Q: What does r²SCAN give for the recoil ejection of Cl from the surface of initially bare cubic TaN(100), then modified (N replaced by 3 Cl: 2.6 per nm²) (momentum imparted along the outward normal to the topmost atom, Cl, held to the surface by 1 Cl-Ta bond, 0.77 nm² surface cell at 0 K)?
A: The chlorine–tantalum bond length to the surface before the kick is 2.33 Å, the initial Bader charge of the Cl recoil atom is -0.57 e and the mean partial charge from Bader analysis on the tantalum attached to it before momentum transfer is 2.06 e.